DFT results

We ran GGA-PBEsol on neutral interstitial N (N_i) in ZrHf4C4N (R3m) (supercell size: 40 atoms, reference: pure elements) and found that its formation energy E_f is 2.4 eV. When a neutral Si vacancy in YRh4Si2 (P42/mnm) (28-atom cell, from the pure elements) is calculated with HSE06 hybrid DFT (remark: doubtful: it includes the strain energy of another functional's geometry), the formation energy E_f is 3.9 eV. When neutral interstitial La (La_i) in NbZr2LaO8 (I-4) (supercell size: 24 atoms, reference: pure elements) is calculated with HSE06 hybrid DFT (remark: doubtful: it includes the strain energy of another functional's geometry), the formation energy E_f is 4.0 eV. When a neutral vacant O site (VO) (site 3 of 6) in Zn2Cd3MgO6 (Pm) (supercell size: 24 atoms, reference: pure elements) is calculated with SevenNet-0 (machine-learned potential), the formation energy E_f is 3.1 eV. We ran GGA-PBEsol on a neutral vacant P site (VP) (site 2 of 4) in CoMnP6 (C2/m) (supercell size: 32 atoms, reference: pure elements) and found that its formation energy E_f is 2.8 eV. When neutral antisite Ge on the Ga sublattice (GeGa) in GaFe5Ge2 (I4/mmm) (supercell size: 32 atoms, reference: pure elements) is calculated with PET-OMat-S (machine-learned potential), the formation energy E_f is 0.0 eV. When a neutral Nb vacancy in NbIrCo2 (P4/mmm) (32-atom cell, from the pure elements) is calculated with SevenNet-0 (machine-learned potential), the formation energy E_f is 2.7 eV. We ran SCAN+rVV10 on neutral antisite Si on the Mo sublattice (SiMo) in MoW2SiC4 (P3m1) (supercell size: 32 atoms, reference: pure elements) (remark: doubtful: it includes the strain energy of another functional's geometry) and found that its formation energy E_f is -0.4 eV. When a neutral vacant Se site (VSe) in GaHg2CuSe4 (I-42m) (supercell size: 32 atoms, reference: pure elements) is calculated with r2SCAN+rVV10, the formation energy E_f is 2.0 eV. When neutral antisite Pd on the Ge sublattice (PdGe) in InPd4PtGe (P4/mmm) (supercell size: 28 atoms, reference: pure elements) is calculated with r2SCAN+rVV10, the formation energy E_f is 3.6 eV. When a neutral vacant O site (VO) (site 2 of 3) in bilayer manganite Mn2LaSr2O7 (supercell size: 48 atoms, reference: pure elements) is calculated with HSE06 hybrid DFT (remark: doubtful: it includes the strain energy of another functional's geometry), the formation energy E_f is 3.7 eV. When neutral antisite Cr on the Ti sublattice (CrTi) in ordered Hf0.5Ti0.5Cr2 (F-43m) (supercell size: 24 atoms, reference: pure elements) is calculated with r2SCAN meta-GGA, the formation energy E_f is 1.6 eV. When a neutral N vacancy in HfZrN2 (Pmmn) (32-atom cell, from the pure elements) is calculated with GGA-PBEsol, the formation energy E_f is 3.6 eV. When neutral antisite Sc on the Pd sublattice (ScPd) (10-fold site) in Pd5ScSb (P4/mmm) (supercell size: 28 atoms, reference: pure elements) is calculated with AM05 (remark: doubtful: it includes the strain energy of another functional's geometry), the formation energy E_f is 0.3 eV. When neutral antisite Ga on the Cu sublattice (GaCu) (site 2 of 2) in ordered CuGa0.5Al0.5O2 (Pmma) (supercell size: 32 atoms, reference: pure elements) is calculated with GGA-PBEsol, the formation energy E_f is 0.2 eV. We ran DFT-LDA on a neutral vacant Sb site (VSb) (site 3 of 5) in AlGa5PSb5 (P1) (supercell size: 24 atoms, reference: pure elements) (remark: doubtful: it includes the strain energy of another functional's geometry) and found that its formation energy E_f is 2.6 eV. When a neutral vacant Cd site (VCd) (site 1 of 6) in HgCd6Se7 (R3m) (supercell size: 42 atoms, reference: pure elements) is calculated with HSE06 hybrid DFT (remark: doubtful: it includes the strain energy of another functional's geometry), the formation energy E_f is 4.3 eV. When a neutral O interstitial in Ba3Sc2ZrO9 (P-3m1) (30-atom cell, from the pure elements) is calculated with MACE-MPA-0 (machine-learned potential), the formation energy E_f is 0.6 eV. We ran PET-OMat-S (machine-learned potential) on a neutral vacant Ni site (Va_Ni) in GaNiV (I4mm) (supercell size: 27 atoms, reference: pure elements) and found that its formation energy E_f is 1.5 eV. We ran GGA-PBEsol on neutral antisite Ti on the Sr sublattice (TiSr) (site 2 of 2) in Ti2NbSr3O9 (P-3m1) (supercell size: 30 atoms, reference: pure elements) and found that its formation energy E_f is 4.0 eV. We ran GGA-PBEsol on neutral antisite S on the Te sublattice (STe) (next to 4 Cd) in ordered Cd0.6Zn0.4S0.4Te0.6 (Cm) (supercell size: 30 atoms, reference: pure elements) and found that its formation energy E_f is -0.7 eV. We ran r2SCAN meta-GGA on a neutral vacant C site (Va_C) (next to 5 Ti and 1 V) in VTi5C3N3 (Pm) (supercell size: 24 atoms, reference: pure elements) and found that its formation energy E_f is 1.2 eV. We ran GGA-PBEsol on neutral interstitial Pd (Pd_i) in Pd2LuSi2 (I4/mmm) (supercell size: 25 atoms, reference: pure elements) and found that its formation energy E_f is 1.4 eV. We ran r2SCAN meta-GGA on a neutral vacant Y site (VY) in Fe4Y3Si4 (I-43m) (supercell size: 33 atoms, reference: pure elements) and found that its formation energy E_f is 3.4 eV. When neutral interstitial Cu (Cu_i) in In6Cu3Co (P3m1) (supercell size: 30 atoms, reference: pure elements) is calculated with GGA-PBEsol, the formation energy E_f is 0.8 eV. When neutral interstitial Mg (Mg_i) in Sn2YMg (I-42m) (supercell size: 32 atoms, reference: pure elements) is calculated with HSE06 hybrid DFT (remark: doubtful: it includes the strain energy of another functional's geometry), the formation energy E_f is 1.1 eV. When a neutral vacant As site (VAs) in B3P2As (P3m1) (supercell size: 24 atoms, reference: pure elements) is calculated with LAK (remark: doubtful: it includes the strain energy of another functional's geometry), the formation energy E_f is 4.9 eV. When a neutral vacant Ga site (VGa) (site 1 of 3) in SnGa4Zn3Ba2 (P-4m2) (supercell size: 30 atoms, reference: pure elements) is calculated with r2SCAN+SOC (remark: doubtful: it includes the strain energy of another functional's geometry), the formation energy E_f is 1.0 eV. When neutral interstitial Li (Li_i) in SnLiS2 (R-3m) (supercell size: 28 atoms, reference: pure elements) is calculated with DFT-LDA (remark: doubtful: it includes the strain energy of another functional's geometry), the formation energy E_f is -1.3 eV. We ran r2SCAN meta-GGA on neutral interstitial O (O_i) in GaIrSr2O6 (C2/m) (supercell size: 30 atoms, reference: pure elements) and found that its formation energy E_f is 1.8 eV. When a neutral Pd vacancy in SrPdAuGa2 (Cmme) (30-atom cell, from the pure elements) is calculated with MACE-MPA-0 (machine-learned potential), the formation energy E_f is 1.5 eV. When a neutral vacant O site (VO) (site 5 of 5) in Zn2Sc2O5 (R3m) (supercell size: 36 atoms, reference: pure elements) is calculated with SevenNet-0 (machine-learned potential), the formation energy E_f is 5.6 eV.